Calculated properties

r²SCAN run on Pd2Pt3Ga8 [Cmmm] finished: plasma energy = 5.12 eV, root mean square (RMS) electron velocity on the Fermi surface = 6.75 ×10⁵ m/s, resistivity–mean free path product (ρλ) = 14.0 ×10⁻¹⁶ Ω m², lowest free-carrier plasma energy = 4.95 eV, ħω_p (max) = 5.44 eV, ρλ along the most favorable axis = 12.5 ×10⁻¹⁶ Ω m²
r²SCAN run on CaRh2Sb2 [C2/m, no. 12] finished: plasma energy = 3.93 eV, root mean square (RMS) electron velocity on the Fermi surface = 6.15 ×10⁵ m/s, resistivity–mean free path product (ρλ) = 20.5 ×10⁻¹⁶ Ω m², lowest free-carrier plasma energy = 3.27 eV, ħω_p (max) = 4.37 eV, ρλ along the most favorable axis = 17.9 ×10⁻¹⁶ Ω m²
r²SCAN run on La2Rh3PdP4 [P-4m2, no. 115] finished: plasma energy = 3.65 eV, root mean square (RMS) electron velocity on the Fermi surface = 4.38 ×10⁵ m/s, resistivity–mean free path product (ρλ) = 17.0 ×10⁻¹⁶ Ω m², lowest free-carrier plasma energy = 2.22 eV, ħω_p (max) = 4.19 eV, ρλ along the most favorable axis = 12.9 ×10⁻¹⁶ Ω m²
r²SCAN run on YPd2 [Cmcm, no. 63] finished: plasma energy = 4.35 eV, root mean square (RMS) electron velocity on the Fermi surface = 6.02 ×10⁵ m/s, resistivity–mean free path product (ρλ) = 16.3 ×10⁻¹⁶ Ω m², lowest free-carrier plasma energy = 4.02 eV, ħω_p (max) = 4.81 eV, ρλ along the most favorable axis = 12.5 ×10⁻¹⁶ Ω m²
r²SCAN run on Sr3Pd2Al3 [Pnma, no. 62] finished: plasma energy = 1.76 eV, root mean square (RMS) electron velocity on the Fermi surface = 2.13 ×10⁵ m/s, resistivity–mean free path product (ρλ) = 36.5 ×10⁻¹⁶ Ω m², lowest free-carrier plasma energy = 1.64 eV, ħω_p (max) = 1.95 eV, ρλ along the most favorable axis = 31.3 ×10⁻¹⁶ Ω m²
r²SCAN run on Mg2IrPt9 [P4/mmm, no. 123] finished: plasma energy = 4.19 eV, root mean square (RMS) electron velocity on the Fermi surface = 3.52 ×10⁵ m/s, resistivity–mean free path product (ρλ) = 11.3 ×10⁻¹⁶ Ω m², lowest free-carrier plasma energy = 2.74 eV, ħω_p (max) = 4.76 eV, ρλ along the most favorable axis = 9.04 ×10⁻¹⁶ Ω m²
r²SCAN run on FeAgZn2 [P4/mmm, no. 123] finished: plasma energy = 5.41 eV, root mean square (RMS) electron velocity on the Fermi surface = 6.36 ×10⁵ m/s, resistivity–mean free path product (ρλ) = 11.3 ×10⁻¹⁶ Ω m², lowest free-carrier plasma energy = 4.71 eV, ħω_p (max) = 5.72 eV, ρλ along the most favorable axis = 10.7 ×10⁻¹⁶ Ω m²
r²SCAN run on PuRuB4 [Cmmm, no. 65] finished: plasma energy = 1.71 eV, root mean square (RMS) electron velocity on the Fermi surface = 1.77 ×10⁵ m/s, resistivity–mean free path product (ρλ) = 36.5 ×10⁻¹⁶ Ω m², lowest free-carrier plasma energy = 1.25 eV, ħω_p (max) = 1.91 eV, ρλ along the most favorable axis = 23.2 ×10⁻¹⁶ Ω m²